Computed values

transition-state theory on optB88-vdW//r²SCAN+rVV10 run on bare W(110), reaction MoCl5 → MoCl5* (between the inhibitors) at a full inhibitor layer of pinacolborane (bound by HBpin → BC6H12O2* + ½ H2; 2.7 per nm²), 1.48 nm² cell, gas at 10 Pa (remark: not checked against measurements; each molecule is taken to wait as the bound ion; from a constrained structure, not a true saddle; the adsorbed precursor is ionized, so this holds only at about one per cell; the inhibitors move aside, over an unknown barrier; the top may be a constrained point on the way into the layer; with estimated vibrations) finished: decadic logarithm of the rate coefficient in s⁻¹ for reaction out of the adsorbed state at 400 °C = 2.0
transition-state theory on optB88-vdW//r²SCAN+rVV10 run on bare amorphous HfO2, reaction [C6H6N]* + Ru(tmm)(CO)3 → [C6H6N]Ru(tmm)(CO)2* + CO (Ru(tmm)(CO)3 = tricarbonyl(trimethylenemethane)ruthenium) at a full inhibitor layer of aniline (bound by aniline → C6H6N* + H*; 1.7 per nm²), less one molecule per cell,, 1.19 nm² cell, gas at 10 Pa (remark: not checked against measurements; an unconfirmed saddle; one patch of a glass that a learned potential made; the reference layer relaxed to a lower form; with estimated vibrations) finished: decadic logarithm of the rate coefficient in s⁻¹ for reaction out of the adsorbed state at 250 °C = -1.9
transition-state theory on optB88-vdW//r²SCAN+rVV10 run on bare Cu(111), reaction [C4H9S]* + Ru(EtCp)(NC4H4) → EtCp* + [C4H9S]Ru(NC4H4) (Ru(EtCp)(NC4H4) = (ethylcyclopentadienyl)(pyrrolyl)ruthenium) at a full inhibitor layer of butanethiol (bound by BuSH → C4H9S* + ½ H2; 6.1 per nm²), 1.48 nm² cell, gas at 10 Pa (remark: not checked against measurements; a structure isn't fully relaxed; a surface atom is drawn up, over an unknown barrier; an inhibitor lifts off the surface, over an unknown barrier; from a constrained structure, not a true saddle; with estimated vibrations) finished: decadic logarithm of the rate coefficient in s⁻¹ for reaction out of the adsorbed state at 250 °C = -24.8
transition-state theory on rev-vdW-DF2//r²SCAN+rVV10 run on amorphous SiO2 with 4.1 OH/nm², reaction O-H* + Ru(acac)3 → O-Ru(acac)2* + Hacac (Ru(acac)3 = tris(acetylacetonato)ruthenium) at a full inhibitor layer of acetic acid (bound by AcOH + OH* → C2H3O2* + H2O; 3.4 per nm²), less one molecule per cell,, in-plane cell area 1.45 nm², pressure of the gas 10 Pa (remark: not checked against measurements; crowded by its periodic images; from a constrained structure, not a true saddle; one patch of a glass that a learned potential made; the slab has a lower form; the top may be a constrained point on the way into the layer; with estimated vibrations) finished: decadic logarithm of the rate coefficient in s⁻¹ for reaction out of the adsorbed state at 250 °C = -6.1
transition-state theory on optB88-vdW//r²SCAN+rVV10 run on bare (100) face of TiN, reaction GaCl3 → GaCl2* + Cl* at a full inhibitor layer of aniline (bound by aniline → C6H6N* + ½ H2; 4.5 per nm²), in-plane cell area 1.78 nm², pressure of the gas 10 Pa (remark: not checked against measurements; from a constrained structure, not a true saddle; its electronic state is in doubt; other bonds change too; the top may be a constrained point on the way into the layer; with estimated vibrations) finished: decadic logarithm of the rate coefficient in s⁻¹ for reaction out of the adsorbed state at 250 °C = 2.2
transition-state theory on rev-vdW-DF2//r²SCAN+rVV10 run on bare Ru(0001), reaction TiCl4 → TiCl3* + Cl* at a full inhibitor layer of acetic acid (bound by AcOH → C2H3O2* + ½ H2; 7.6 per nm²), less one molecule per cell,, 1.57 nm² cell, gas at 10 Pa (remark: not checked against measurements; an inhibitor lifts off the surface, over an unknown barrier; from a constrained structure, not a true saddle; includes a rearrangement of the surface; the top may be a constrained point on the way into the layer; with estimated vibrations) finished: decadic logarithm of the rate coefficient in s⁻¹ for reaction out of the adsorbed state at 250 °C = 3.4
transition-state theory on ωB97M-V//r²SCAN+rVV10 run on non-crystalline Si3N4 with areal densities of 4.3 F and 4.3 NH per square nanometre, reaction N-H* + Ru(PhEt)(Et-chd) → N-Ru(Et-chd)(PhEt·H)* (Ru(PhEt)(Et-chd) = (1-ethyl-1,4-cyclohexadiene)(ethylbenzene)ruthenium), in-plane cell area 1.16 nm², pressure of the gas 10 Pa (remark: r2SCAN+rVV10 missed its lab check on sticking probabilities; a higher saddle may lie on the way; a lower path may exist; crowded by its periodic images; its edge-sharing tetrahedra may be unusually reactive; one patch of a glass that a learned potential made; the slab has a lower form; with estimated vibrations) finished: decadic logarithm of the rate coefficient in s⁻¹ for reaction out of the adsorbed state at 250 °C = -12.5